Calculated properties

| compound | symmetry | system | theory | remark | result |
|---|---|---|---|---|---|
| Ga4Te2SeS | Pm, no. 6 | 2D form, 2-layer | PBE | doubtful | ionization energy 5.3 eV |
| In2Al3As5 | I-4m2 | - | PBEsol | - | volume 25 Å³/atom |
| MnFe | - | (101) surface slab, around 8 Å thick, {111} surface in the parent cubic setting | PBEsol | doubtful | lattice constant a 2.425 Å; lattice constant b 4.200 Å; mean distance to the nearest neighbour 2.304 Å; height between the outermost atoms 5.810 Å |
| BiBa3N | P63/mmc, no. 194 | - | r²SCAN | - | volume 34 Å³/atom |